According to DFT-r2SCAN, Ga3Al2N5 [No. 5] has a magnetic moment per atom of 0.00 Bohr magnetons per atom. According to DFT-r2SCAN, Sc4B [No. 139] has a formation energy per atom of -0.06 eV per atom. According to DFT-r2SCAN, Be5CN2 [No. 166] has a formation energy per atom of -0.68 eV per atom. According to r²SCAN+U, Fe5O8 [P-1] has an average volume per atom of 10.2 Å3/atom. At the r²SCAN+rVV10 level, Rb3Cr2Se4 [C2/c] (remark: the magnetic order is undecided) shows a magnetic moment per atom of 0.78 Bohr magnetons per atom. At the DFT-r2SCAN level, AlN [R-3m] shows a formation energy per atom of -0.56 eV per atom. In the lab, AlN (P63mc) shows a formation enthalpy of -76.47 kcal/mol (single crystal, 298.15 K, direct nitridation calorimetry). According to r²SCAN+rVV10, SnMo2O7 [No. 62] has a formation energy per atom of -2.04 eV per atom. According to r²SCAN+U, Cu3V2O8 [P21/c] has a formation energy per atom of -1.64 eV per atom. According to r²SCAN+U, KLiV4O8 [No. 12] has a magnetic moment per atom of 0.43 Bohr magnetons per atom. According to DFT-r2SCAN, Sc2Rh5AlB2 [No. 127] has a formation energy per atom of -1.01 eV per atom. At the r²SCAN+U level, NiAs2O6 [No. 162] shows an elastic shear modulus of 96.3 GPa and a modulus of elasticity of 244 GPa. According to r²SCAN+rVV10, Ba2Ag2PbBi2Mg2Te6 [No. 166] has an average volume per atom of 34.0 Å3/atom. According to DFT-r2SCAN, AlRuO4 [No. 13] has a density of 5.52 g cm⁻³, a signed distance to the hull of all other phases (positive above) of 33 meV atom⁻¹ and a cohesive energy (E_coh) of 5.50 eV per atom. According to DFT-r2SCAN, L12 FeNi3 has a frozen-geometry energy gain of ferromagnetic over antiparallel order of 112.5 meV per magnetic atom, a Δ(E_AFM − EFM) per +1% volumetric strain of 0.39 meV per magnetic atom, a volume expansion with ferromagnetically aligned spins relative to antiferromagnetically aligned spins of 0.28 % and a ratio of local moment magnitudes in the ferromagnetic state to those in the antiferromagnetic state of 1.45. According to DFT-HSE06, LaVO3 [Pnma] has a HSE06-calculated average altermagnetic (AM) splitting of opposite-spin bands of 0.010 eV. At the r²SCAN+rVV10 level, AlTiS3 [No. 12] shows an average volume per atom of 18.1 Å3/atom. According to DFT-r2SCAN, Ga2WN4 [No. 148] has a formation energy per atom of -0.48 eV per atom. At the r²SCAN+rVV10 level, Y2ZrGeTe6 [R-3m] shows a density of 5.75 g cm⁻³, a signed distance to the hull of all other phases (positive above) of 99 meV atom⁻¹ and a cohesive energy (E_coh) of 4.46 eV per atom. At the PBEsol+DMFT at 600 K with a fixed double counting, paramagnetic level, Mn2Be [No. 140] (double counting: fixed, bands: pbesol, kelvin: 600) shows a paramagnetic DMFT band gap of 0.0 eV, a largest screened local moment along one axis from paramagnetic DMFT of 2.57 μ_B and a max. local √⟨m_z²⟩ (DMFT) of 3.06 μ_B. According to DFT-r2SCAN, FeGa2Ti6O6 [C2/m] has a maximum on-site magnetic moment of 3.07 μ_B, a μ0M of 0.00 T, a magnitude of the spin polarisation P at the Fermi energy of 0.00 % and a FM stabilisation energy against the most favourable competing order of -35 meV per magnetic atom. According to DFT-r2SCAN, SrC2 [P2] has a formation energy per atom of -0.09 eV per atom. In experiments on SrC2 (I4/mmm), the formation enthalpy is -18 kcal/mol (298 K). At the r²SCAN+rVV10 level, Co2FeRuS5 [No. 82] shows a magnetic moment per atom of 0.08 Bohr magnetons per atom. According to r²SCAN+U, CaSmNiFeO6 [No. 4] has a formation energy per atom of -2.36 eV per atom. According to DFT-r2SCAN, Zr3O2 [Cmc21] has a density of 6.89 g cm⁻³, a signed distance to the hull of all other phases (positive above) of 13 meV atom⁻¹, a cohesive energy (E_coh) of 6.89 eV per atom and a density of states at the Fermi energy of 0.27 per eV per atom. According to DFT-r2SCAN, CaRuSiSe5 [No. 7] has an average volume per atom of 24.8 Å3/atom. According to DFT-PBEsol, Ta3Fe3BiSb2(10-12) surface [No. 156] (non-spin-polarized) (remark: may be polar) has an E_surf of 2.21 J m-2. At the DFT-r2SCAN level, SrCaAgF5 [No. 19] shows a magnetic moment per atom of 0.00 Bohr magnetons per atom. According to DFT-r2SCAN, Mn3Pd [No. 166] has an average volume per atom of 14.7 Å3/atom. According to DFT-r2SCAN, Li4Mn3Ga2Te9 [No. 5] has a density of 4.50 g cm⁻³, a signed distance to the hull of all other phases (positive above) of 77 meV atom⁻¹, a cohesive energy (E_coh) of 3.00 eV per atom and a density of states at the Fermi energy of 0.36 per eV per atom. According to DFT-r2SCAN, MoMn2C [C2221] has an elastic shear modulus of 92 GPa and a modulus of elasticity of 232 GPa. At the r²SCAN+U level, LiCoVO4 [No. 15] shows a maximum on-site magnetic moment of 2.59 μ_B, a μ0M of 0.50 T and a FM stabilisation energy against the most favourable competing order of 1 meV per magnetic atom. At the DFT-r2SCAN level, Ca4N2ClF [No. 166] shows a density of 2.95 g cm⁻³, a signed distance to the hull of all other phases (positive above) of 6 meV atom⁻¹ and a cohesive energy (E_coh) of 4.55 eV per atom.